First-principles data

According to r2SCAN meta-GGA, ZnLiF4 (P2_1/c) has a shortest Zn–F bond length of 1.85 Å and a shortest Li–F bond length of 2.00 Å. At the r2SCAN meta-GGA level, NiAgSe2 (R-3m) shows a logarithmic volume derivative of the magnetic moment of 1.53 and a hydrostatic bulk modulus of 82.5 GPa. According to r2SCAN meta-GGA, FeCo3 (P2/m) has a mean atoms-in-molecules (AIM) basin volume for Fe of 10.8 Å3 and a mean atoms-in-molecules (AIM) basin volume for Co of 11.3 Å3. At the r2SCAN meta-GGA level, InRhCa2Sr (P4/mmm) shows a strontium 4d density of states at the Fermi energy per eV per strontium atom of 0.52, a calcium 3d density of states at the Fermi energy per eV per calcium atom of 0.21, a rhodium 4d density of states at the Fermi energy per eV per rhodium atom of 0.41, an indium 5s density of states at the Fermi energy per eV per indium atom of 0.020 and an indium 5p density of states at the Fermi energy per eV per indium atom of 0.68. According to r2SCAN meta-GGA, CoNiGe (Pnma) has a magnetic moment per atom of 0.00 μB per atom. At the r²SCAN+rVV10 level, KRb3Cs4Br8 (R-3m) shows a Bader partial charge averaged over Cs sites of 0.83 e, a Bader partial charge averaged over Rb sites of 0.84 e, a Bader partial charge averaged over K sites of 0.85 e and a Bader partial charge averaged over Br sites of -0.84 e. At the r2SCAN meta-GGA level, Zn3Mg4Ca2 (C2/m) shows a Bader partial charge averaged over Ca sites of 1.30 e and a Bader partial charge averaged over Zn sites of -1.48 e. At the r2SCAN meta-GGA level, Heusler InAg2Nd shows a shortest Ag–In bond length of 3.07 Å and a shortest Nd–Ag bond length of 3.07 Å. At the r²SCAN+rVV10 level, PuPa2Rb2Te6 (C2/m) shows an electric field gradient V_zz at Rb of -2.76 ×10²¹ V/m², a quadrupole asymmetry parameter for rubidium of 0.13, a size of the Rb NMR quadrupolar coupling C_Q of 8.91 MHz and a position of the highest-frequency peak in the rubidium NQR spectrum of 4.47 MHz. According to r2SCAN meta-GGA, SnIn2PdIr2Y3 (Amm2) has a Drude plasma frequency of 3.78 eV, a root-mean-square Fermi velocity of 4.05 ×10⁵ m/s, a ρλ of 15.7 ×10⁻¹⁶ Ω m², an ω_p,min of 3.09 eV, a Drude plasma energy (maximum over directions) of 4.86 eV and a ρλ product along the best axis of 10.8 ×10⁻¹⁶ Ω m². At the r²SCAN+rVV10 shifted to the HSE06 gap level, MgAgTlSe2 (Cmme) shows a calculated absorption edge offset above E_g of 0.27 eV, a lowest photon energy with direct absorption coefficient α_dir ≥ 10 μm⁻¹ of 3.01 eV, a direct-transition absorption coefficient α(589 nm) of 0.99 per μm and an ideal solar cell efficiency for a 0.5 μm thick absorber with direct absorption only of 17.1 %. At the r2SCAN meta-GGA level, ZrOF2 (Pnna) shows a modulus of rigidity of 10.7 GPa, a Young's modulus of elasticity of 28.7 GPa, a Poisson's ratio ν of 0.34, a density of 3.36 g/cm^3, a hydrostatic bulk modulus of 24.7 GPa and an A^U of 1.7. According to r2SCAN meta-GGA, Sn3Ni2Mg3 (Cmcm) has a worst-axis ρ_0λ of 19.5 ×10⁻¹⁶ Ω m². According to r²SCAN+rVV10, SnSr5S6 (C2/m) has a dE_g/dP of -86.6 meV/GPa, a calculated band gap volume deformation potential of 4.80 eV, a calculated change in the smallest direct energy gap per unit volumetric strain of 4.55 eV and a hydrostatic bulk modulus of 55.5 GPa. According to r²SCAN+rVV10, SnCd2SiAs4 (I-42m) has a mean atoms-in-molecules (AIM) basin volume for Cd of 22.6 Å3, a mean atoms-in-molecules (AIM) basin volume for Sn of 25.4 Å3, a mean atoms-in-molecules (AIM) basin volume for Si of 14.2 Å3 and a mean atoms-in-molecules (AIM) basin volume for As of 30.3 Å3. According to r2SCAN meta-GGA, Ni2Sc5Y2 (Cmce) has a Bader partial charge averaged over Y sites of 0.27 e, a Bader partial charge averaged over Sc sites of 0.71 e and a Bader partial charge averaged over Ni sites of -2.04 e.